Crystal, Symmetry, System, Functional, Result
SiC3, "Cm, no. 8", -, PET-OMAD-S (machine-learned potential), ΔE_mix vs. C2/m Si and C2/m C 469.1 meV/atom
ordered TiSe0.5S0.5(11-20) surface, "P-6m2, no. 187", 6.6 Å film, vdW-DF-cx, density of states N(E) averaged over approximately E_F ± 0.2 eV 0.718 states/eV per atom
beta-Mn2V2O7, -, "Ti_V, 25% Ti", r2SCAN meta-GGA, theoretical E_gap (HOMO-LUMO) 0.102 eV
ScInGa4Al6N12, P1, -, MACE-MPA-0 (machine-learned potential), G_VRH 92.84 GPa; modulus of elasticity (Hill average) 234.4 GPa; maximum zone-centre vibrational frequency of the computational cell 766.8 cm-1; mixing energy relative to InGa2Al3N6 and ScGa2Al3N6 in the Cm structure -3.525 meV/atom; isotropic Poisson ratio (VRH) 0.262; aggregate compressional wave velocity V_P 7.954 km/s